Simulation summary

r2SCAN+rVV10 run on Si(100)-2×1 with the dangling bond of every dimer atom saturated by one F, etch step (*Si)2(*SiF)SiF + CF2(g) → (*Si)2SiF-CF2-*SiF (CF2 inserting into the Si-Si dimer bond), computational cell spanning 1.18 nm² in the surface plane finished: Si-C distance at the transition state (a bond that the reaction forms, shorter of two) = 2.53 Å, Si-C distance at the transition state (a bond that the reaction forms, longer of two) = 3.03 Å, TS bond distance of the Si–Si bond cleaved in the reaction = 2.46 Å